Simulation summary

## adsorbed MoCl5 + adsorbed H → adsorbed MoCl4 + adsorbed HCl on Si-terminated tetragonal MoSi2(112)
rev-vdW-DF2 results
remark: this method missed its lab check; only an estimate, as no saddle converged
activation barrier from the separately adsorbed reactants: 1.89 eV

## gas-phase reaction Zr(NMe2)3(NEtMe) → ZrH(NMe2)3 + MeN=CHMe
PBE0-D3(BJ) results
magnitude of the transition state's imaginary frequency: 128 cm-1
C-H distance in the transition state (breaking bond): 2.116 Å
Zr-N distance in the transition state (breaking bond): 2.499 Å
Zr-H distance in the transition state (forming bond): 1.956 Å

## Lu-doped wurtzite GaN with Lu on 16.7% of cation sites, zero pressure, single Ga40Lu8N48 SQS realization, lowest switching path found with all atoms free to move independently, 48 f.u.
HSE06 on r2SCAN+rVV10 geometries results
remark: not checked against measurements
switching barrier: 89.8 meV per formula unit

## bare copper(110), (dimethylamino)trimethylsilane adsorbed, slab cell with a surface area of 1.08 nm²
RPBE//r2SCAN+rVV10 results
remark: not checked against measurements
molecular adsorption energy (negative if bound): 0.55 eV

## Ni(CO)2 on the Ni/Si-terminated (111) surface of NiSi
RPBE//rev-vdW-DF2 results
remark: the same calculation in rev-vdW-DF2 missed its lab check
formation energy (against Ni(s), CH4(g), H2O(g) and H2(g)): 3.05 eV

## bare cobalt(0001), reaction [C5H7O2]* + Ru(tmm)(CO)3 → [C5H7O2]Ru(tmm)(CO)2* + CO (Ru(tmm)(CO)3 = tricarbonyl(trimethylenemethane)ruthenium) at a full inhibitor layer of acetylacetone (enol) (bound by Hacac → C5H7O2* + ½ H2; 2.7 per nm²), less one molecule per cell,, in-plane cell area 1.47 nm², pressure of the gas 10 Pa
transition-state theory on r2SCAN+rVV10 results
remark: not checked against measurements; other bonds change too; with estimated vibrations
log10 of the net rate per site in s⁻¹, ignoring competing reactions (150 °C): -8.1
log10 of the net rate per site in s⁻¹, ignoring competing reactions (250 °C): -3.8
log10 of the net rate per site in s⁻¹, ignoring competing reactions (350 °C): -0.8

## indium monoarsenide, H_i, [defect] = 1×10²⁰ cm⁻³, q = +1, ignoring scattering from mobile carriers
HSE06 (partly with r2SCAN force constants) + T-matrix and Boltzmann transport results
remark: the same calculation in r2SCAN missed its lab check on dopants that give free carriers; the defect's scattering is probably a little low; rough, as an atom is too loosely held to be harmonic
lattice thermal conductivity at 200 K: 18.7 W/(m K)
lattice thermal conductivity at 400 K: 10.7 W/(m K)
lattice thermal conductivity at 600 K: 7.50 W/(m K)

## bare a-InGaZnO4 surface, C atom (bonded to 3 H and O) of intact adsorbed MeOH, 0.86 nm⁻² coverage
r2SCAN ΔSCF on r2SCAN+rVV10 geometries results
remark: not checked against measurements; one small patch, and a learned potential made the glass
core-level C 1s binding-energy shift (relative to C bonded to 3 H and O in gaseous MeOH): 0.19 eV
initial-state part of the C 1s shift (relative to C bonded to 3 H and O in gaseous MeOH): 1.47 eV
final-state (screening) part of the C 1s shift (relative to C bonded to 3 H and O in gaseous MeOH): -1.28 eV

## transition state of the gas-phase oxidative addition Ir(EtCp)(CO) + H2 → IrH2(EtCp)(CO), on the triplet surface
ωB97X-D3(BJ) results
magnitude of the imaginary frequency: 539 cm-1
total Hirshfeld charge on the first reactant's atoms: -0.01 e
net spin population on the first reactant's atoms: 1.88

## amorphous Si3N4 with 4.3 NH2 and 4.3 NH per nm² versus amorphous SiO2 with 4.1 OH per nm², initial uptake of HfCl4 after the inhibitor acetic acid (100 Pa; a layer with a one-molecule gap in each cell wherever it stays), precursor at 10 Pa
transition-state theory on ωB97M-V//r2SCAN+rVV10 (no better than guessing on published processes) results
remark: r2SCAN+rVV10 missed its lab check on sticking probabilities; first steps on ideal surfaces, not a film's selectivity; one patch of a glass that a learned potential made; the slab has a lower form; this approach missed its lab check on selectivity; uptake on Si3N4 may be too high; uptake on SiO2 may be too low
log10 of the uptake rate on Si3N4 over that on SiO2 (150 °C): 0.0
log10 of the uptake rate on Si3N4 over that on SiO2 (250 °C): 0.2

## TaPd2 in Immm, r2SCAN structure, axes a < b < c
HSE06 + Boltzmann transport with a constant relaxation time results
remark: the same calculation in r2SCAN missed its lab check on Hall coefficients for a constant mean free path; the mean Hall coefficient's sign depends on the scattering that is assumed; so anisotropic that a polycrystal's value can lie far from the mean
ordinary weak-field Hall coefficient at 295 K (negative if electron-like) (field along a): 0.529 ×10⁻¹⁰ m³/C
ordinary weak-field Hall coefficient at 295 K (negative if electron-like) (field along b): -1.03 ×10⁻¹⁰ m³/C
ordinary weak-field Hall coefficient at 295 K (negative if electron-like) (field along c): 0.766 ×10⁻¹⁰ m³/C
ordinary weak-field Hall coefficient at 295 K (negative if electron-like) (averaged over directions): 0.090 ×10⁻¹⁰ m³/C

## aqueous ([Pt(OH)5(H2O)]⁻ + 2 H⁺)/([Pt(OH)3(H2O)]⁻ + 2 H2O) half-cell (n = 2)
r2SCAN-D4/SMD//B3LYP-D4 with no outer waters results
remark: the same calculation in ωB97M-V/SMD missed its lab check; the method's mean absolute error on like measurements is 0.26 V
standard reduction potential vs SHE: 0.64 V